Calculated properties

compound  space group  system  theory  remark  result
GeSe$_{4}$Sn  -  2D sheet  HSE06@PBE  -  computed band gap 0.84 eV
delafossite CuRhO2  R-3m  (10-10) surface, 3.6 Å film  PBEsol  doubtful: it includes the strain energy of another functional's geometry  surface energy per unit area 1.15 J m⁻²